rhombohedral MgC<sub>2</sub>S<sub>2</sub>O<sub>6</sub>F<sub>6</sub> (R-3) | HSE06+D3 | mean atomic volume 13.3 Å³/atom
tetragonal GdPb (P4/mmm) | DFT-r2SCAN | mean atomic volume 28.4 Å³/atom
orthorhombic Ni<sub>5</sub>MnO<sub>4</sub>(BO<sub>3</sub>)<sub>2</sub> (Pmc2<sub>1</sub>) | r2SCAN+U | mean atomic volume 9.2 Å³/atom
beta-NiC<sub>2</sub>O<sub>4</sub> | r2SCAN+U | mean atomic volume 9.8 Å³/atom
rhombohedral AgAsF<sub>6</sub> (R-3) | r2SCAN+rVV10 | mean atomic volume 13.3 Å³/atom
orthorhombic Ba<sub>3</sub>TiIrO<sub>7</sub> (Cmcm) | DFT-r2SCAN | mean atomic volume 14.3 Å³/atom
orthorhombic Zr<sub>3</sub>Mn<sub>4</sub>Ge<sub>4</sub> (Immm) | DFT-r2SCAN | mean atomic volume 16.7 Å³/atom
CuV4O11 (Cm) | r2SCAN+U+rVV10 | mean atomic volume 11.3 Å³/atom